Pd4PtAg3 (C2/m, no. 12) by r2SCAN → maximum ρλ over the transport axes 10.7 ×10⁻¹⁶ Ω m²
D024 ZrPt3 (P6_3/mmc, no. 194) by r2SCAN → maximum ρλ over the transport axes 82.2 ×10⁻¹⁶ Ω m²
Ba6Rh2PdAu (R3, no. 146) by r2SCAN → maximum ρλ over the transport axes 42.7 ×10⁻¹⁶ Ω m²
Ba5Al5Pb (P-6m2) by r2SCAN → maximum ρλ over the transport axes 58.7 ×10⁻¹⁶ Ω m²
Rh2SnBi (P21/c) by r2SCAN → maximum ρλ over the transport axes 65.3 ×10⁻¹⁶ Ω m²
ScCoRuP2 (I-4m2, no. 119) by r2SCAN → maximum ρλ over the transport axes 17.1 ×10⁻¹⁶ Ω m²
La2CeCuS5 (Cmc2_1, no. 36) by r2SCAN → maximum ρλ over the transport axes 339 ×10⁻¹⁶ Ω m², charge-current spin polarization P_j 0.0 %
Sc2Mg2Cu3 (R-3m) by r2SCAN → maximum ρλ over the transport axes 19.2 ×10⁻¹⁶ Ω m²
MgCo8 (I4/mmm) by r2SCAN → maximum ρλ over the transport axes 13.8 ×10⁻¹⁶ Ω m², charge-current spin polarization P_j 61 %
ordered Hf0.5Zr1.5S3 (C2/m, no. 12) by r2SCAN → maximum ρλ over the transport axes 24.9 ×10⁻¹⁶ Ω m²
BaAu2 (P6/mmm, no. 191) by r2SCAN → maximum ρλ over the transport axes 38.6 ×10⁻¹⁶ Ω m²
Mg6PtZn (I4/mmm, no. 139) by r2SCAN → maximum ρλ over the transport axes 15.9 ×10⁻¹⁶ Ω m²
Ca4Pd2Ag3 (P-3m1, no. 164) by r2SCAN → maximum ρλ over the transport axes 19.7 ×10⁻¹⁶ Ω m²
Li3Pd3Zn2 (R3m, no. 160) by r2SCAN → maximum ρλ over the transport axes 12.5 ×10⁻¹⁶ Ω m²
FeCo2NiN (P4/mmm) by r2SCAN → maximum ρλ over the transport axes 12.7 ×10⁻¹⁶ Ω m², charge-current spin polarization P_j 4 %
Zr4Co3Si (Pm) by r2SCAN → maximum ρλ over the transport axes 30.9 ×10⁻¹⁶ Ω m², charge-current spin polarization P_j 2 %
Y2ZrAu6 (C2/m, no. 12) by r2SCAN → maximum ρλ over the transport axes 32.5 ×10⁻¹⁶ Ω m²
V13Mo2 (P-1, no. 2) by r2SCAN → maximum ρλ over the transport axes 12.1 ×10⁻¹⁶ Ω m², charge-current spin polarization P_j -12 %
La2AgGa10 (I4/mmm, no. 139) by r2SCAN → maximum ρλ over the transport axes 86.9 ×10⁻¹⁶ Ω m²
SrAg5Zn7 (Imm2) by r2SCAN → maximum ρλ over the transport axes 12.3 ×10⁻¹⁶ Ω m²
Mn2Ga2Ge (C2/m, no. 12) by r2SCAN → maximum ρλ over the transport axes 34.9 ×10⁻¹⁶ Ω m²
FeNiIr6 (P4/mmm, no. 123) by r2SCAN → maximum ρλ over the transport axes 9.23 ×10⁻¹⁶ Ω m², charge-current spin polarization P_j -2 %
Fe3Pd4Au (Pmma, no. 51) by r2SCAN → maximum ρλ over the transport axes 16.8 ×10⁻¹⁶ Ω m², charge-current spin polarization P_j 74 %
PrNi2Sb2 (P4/nmm) by r2SCAN → maximum ρλ over the transport axes 28.7 ×10⁻¹⁶ Ω m²
Sr2Pd6GaGe (C2/m, no. 12) by r2SCAN → maximum ρλ over the transport axes 29.1 ×10⁻¹⁶ Ω m²
Co3FeS8 (R-3) by r2SCAN → maximum ρλ over the transport axes 37.2 ×10⁻¹⁶ Ω m², charge-current spin polarization P_j 100 %
LaHfSn (P4/nmm, no. 129) by r2SCAN → maximum ρλ over the transport axes 167 ×10⁻¹⁶ Ω m², charge-current spin polarization P_j 31 %
MgHf4Te8 (R-3m, no. 166) by r2SCAN+rVV10 → maximum ρλ over the transport axes 91.0 ×10⁻¹⁶ Ω m²
Au8InGe2 (C2/m, no. 12) by r2SCAN → maximum ρλ over the transport axes 17.8 ×10⁻¹⁶ Ω m²
ScHf2Ru4Al (R-3m, no. 166) by r2SCAN → maximum ρλ over the transport axes 14.0 ×10⁻¹⁶ Ω m²
ScSnTe (P4/nmm, no. 129) by r2SCAN+rVV10 → maximum ρλ over the transport axes 38.1 ×10⁻¹⁶ Ω m²
YMg2Sn2 (Cmcm, no. 63) by r2SCAN → maximum ρλ over the transport axes 30.7 ×10⁻¹⁶ Ω m²